Q: What does r²SCAN+rVV10 give for MgHgGe2P4 (001) (space group I-4, No. 82) (remark: may be polar)?
A: The surface energy is 0.93 J/m2.

Task: estimate the r2SCAN result for the (310) surface of Ag5B3 (space group I4/mcm).
Answer: surface energy 0.45 J/m2

Q: What does HSE06 give for CsLi6NbO6 (space group R-3m, No. 166)?
A: The magnetic moment is 0.00 μB/atom.

Q: What does r²SCAN, at 300 K with vibrations give for Hf3AlB8 (space group P6/mmm, No. 191)?
A: The volume at 300 K with vibrations by r2SCAN is 9.68 Å³ per atom.

Q: What does r2SCAN give for TiNb3B8 (space group P6/mmm, No. 191)?
A: The share of the positive part of the expansion at 300 K that modes with a negative Grüneisen parameter cancel, by r2SCAN is 0.00 % and the mean linear thermal expansion at 300 K in the full quasi-harmonic approximation by r2SCAN is 6.0 10⁻⁶/K.

Task: estimate the r²SCAN+rVV10 result for CdSnSbP (space group Cc).
Answer: volume 29.4 Å³/atom

Task: estimate the r²SCAN+rVV10 result for Au2InGa2 (space group P-3m1, No. 164).
Answer: shear modulus 9 GPa and Young's modulus 27 GPa

Task: estimate the r²SCANh result for Al2GeO5 (space group Cmcm).
Answer: calculated least direct gap 5.95 eV, density 4.39 g/cm³ and energy above competing phases 61 meV/atom

Q: What does r²SCANh give for bronze-phase titanium(IV) oxide?
A: The magnetic moment is 0.00 μB/atom.

Q: What does r2SCAN give for CaTh4As5 (103) (space group Immm, No. 71)?
A: The work function is 3.11 eV.

Q: What does HSE06 give for K2HgSnSe4 (space group I-42m, No. 121)?
A: The calculated band gap is 2.44 eV.
Experimentally, K2HgSnSe4 (tetragonal) has a band gap of 2.01 eV.

Q: What does Boltzmann equation in the hybrid HSE06, with Te's mass set to 28.1 give for Sc2SiTe (space group I4_1/amd, No. 141) (temperature: 300, mass of: Te, mass: 28.1) (remark: without scattering by electrons; metallic, and in good metals electrons carry most of the heat; the lattice part leaves out scattering by electrons, so may be too high)?
A: The mean lattice thermal conductivity at 300 K by the Boltzmann equation in HSE06, with one element's mass changed is 15.34 W/(m K), the lattice thermal conductivity in its best direction at 300 K by the Boltzmann equation in HSE06, with one element's mass changed is 16.97 W/(m K), the lattice thermal conductivity in its worst direction at 300 K by the Boltzmann equation in HSE06, with one element's mass changed is 12.08 W/(m K), the ratio of the best direction's lattice thermal conductivity to the worst's at 300 K by the Boltzmann equation in HSE06, with one element's mass changed is 1.40, the mean lattice thermal conductivity with one isotope of each element at 300 K by the Boltzmann equation in HSE06, with one element's mass changed is 15.49 W/(m K) and the lattice thermal conductivity along a at 300 K by the Boltzmann equation in HSE06, with one element's mass changed is 16.97 W/(m K).

Q: What does a calculation of effective masses (r²SCAN on HSE06's structure, without spin-orbit coupling) give for CdGaAlSe4 (space group I-4, No. 82)?
A: The distance from the electrons' edge to the other spin's is 0.00 eV, the electrons' distance to the next band at their edge is 1.48 eV, the holes' least distance to the next band, among the states near their edge is 0.00 eV, the hole mass in the lightest direction is 1.10 mₑ, the hole mass in the heaviest direction is 1.53 mₑ and the distance from the holes' edge to the other spin's is 0.00 eV.

Q: What does r2SCAN give for trirutile-type Al2TeO6?
A: The density is 5.32 g/cm³, the energy above competing phases is -128 meV/atom and the cohesive energy is 5.32 eV/atom.

Task: estimate the r²SCAN+U result for MoO2 (space group Pnma).
Answer: formation energy -1.97 eV/atom
When MoO2 (monoclinic, P21/c) is measured, the formation enthalpy is -589 kJ/mol.

Task: estimate the r²SCAN+rVV10 result for TlBiP2Se6 (101) (space group P2_1/c, No. 14).
Answer: surface energy 0.30 J/m2

Q: What does r2SCAN give for LaAu2Al3 (20-21) (space group P6/mmm, No. 191)?
A: The work function is 3.90 eV.

Task: estimate the r2SCAN result for MgCdTe2 (space group R3m, No. 160).
Answer: lattice thermal conductivity along a at 300 K by the Boltzmann equation in r2SCAN 6.79 W/(m K), lattice thermal conductivity along b at 300 K by the Boltzmann equation in r2SCAN 6.79 W/(m K), lattice thermal conductivity along c at 300 K by the Boltzmann equation in r2SCAN 5.67 W/(m K), free path beyond which half of the heat is carried at 300 K by the Boltzmann equation in r2SCAN 108.0 nm, mean lattice thermal conductivity with one isotope of each element at 300 K by the Boltzmann equation in r2SCAN 6.57 W/(m K) and share of the heat-carrying phonons' scattering that is by four-phonon collisions at 300 K by the Boltzmann equation in r2SCAN 22.0 %

Task: estimate the r²SCAN+rVV10 result for K3LiP2O7 (space group C222_1, No. 20).
Answer: formation energy -2.53 eV/atom

Task: estimate the HSE06 result for α-UO3 (space group P-3m1) (no spin).
Answer: formation energy -3.09 eV/atom
In the lab, UO3 (phase not stated) shows a formation enthalpy of -302 kcal/mol (298 K).

Q: What does r2SCAN give for Mg5(PO4)3F (space group P6_3/m, No. 176)?
A: The formation energy is -2.89 eV/atom.

Task: estimate the r2SCAN result for MgZn2Te3 (space group Cc).
Answer: lattice thermal conductivity in its best direction at 300 K by the Boltzmann equation in r2SCAN 12.77 W/(m K)

Task: estimate the HSE06 result for Cd4ZnS5 (space group R3m, No. 160).
Answer: lattice thermal conductivity along a at 300 K by the Boltzmann equation in HSE06 9.95 W/(m K), lattice thermal conductivity along b at 300 K by the Boltzmann equation in HSE06 9.95 W/(m K), lattice thermal conductivity along c at 300 K by the Boltzmann equation in HSE06 9.32 W/(m K), free path beyond which half of the heat is carried at 300 K by the Boltzmann equation in HSE06 163.8 nm, mean lattice thermal conductivity with one isotope of each element at 300 K by the Boltzmann equation in HSE06 10.09 W/(m K) and share of the heat-carrying phonons' scattering that is by four-phonon collisions in HSE06 at 300 K 23 %

Q: What does r2SCAN give for MnGaAl2 (space group P4_2/mnm, No. 136)?
A: The largest atomic moment is 1.83 μB, the magnetisation is 0.00 T, the size of the spin polarisation at Fermi level is 0.00 % and the lead of parallel spins over the best other order is -23 meV per magnetic atom.

Task: estimate the PBEsol result for SrBi2Te4 (space group R-3m, No. 166).
Answer: calculated band gap 0.52 eV

Q: What does G₀W₀@r²SCAN, with spin-orbit coupling where it matters, averaged at 300 K, over all directions give for Ca4Nb2O9 (space group P2_1/c, No. 14)?
A: The mean electron mass by G0W0 is 1.48 mₑ.

Q: What does PBEsol give for YCu2Ge2 (space group I4/mmm, No. 139)?
A: The volume is 16.3 Å³/atom.

Q: What does r2SCAN give for trirutile zinc antimonate?
A: The shear modulus is 95 GPa and the Young's modulus is 245.3 GPa.

Q: What does r2SCAN give for Mg3Rh4B2 (space group P2/m, No. 10)?
A: The calculated band gap is 0.00 eV.

Q: What does a learned potential, harmonic, on a structure that the potential relaxed and DFT didn't give for Mg2Ga2Te5 (space group P-3m1, No. 164)?
A: The lowest optical phonon at Γ (negative if imaginary) by a learned potential is 28 cm⁻¹, the highest phonon at Γ without the LO shift by a learned potential is 280 cm⁻¹, the lowest phonon among the waves that double the cell (negative if imaginary) by a learned potential is 13 cm⁻¹, the most imaginary phonon (negative, or 0 if there is none) by a learned potential is 0 cm⁻¹, the top of the phonon spectrum by a learned potential is 280 cm⁻¹ and the mean phonon frequency by a learned potential is 135 cm⁻¹.

Q: What does linear response in r²SCAN give for BaMg10Ag2 (space group Fmmm, No. 69)?
A: The electron-phonon coupling λ is 0.37.

Q: What does r2SCAN give for SrMg3Ga (space group P2_1/m, No. 11)?
A: The bulk modulus is 35 GPa.